DFT results

| crystal | space group | functional | remark | alloy formation enthalpy from the P63 parent compounds AlI₃O₉ and InI₃O₉ [meV atom⁻¹] |
|---|---|---|---|---|
| InAlI₆O₁₈ | No. 143 | PBEsol+D3(BJ) | doubtful: it includes the strain energy of another functional's geometry | 3.061 |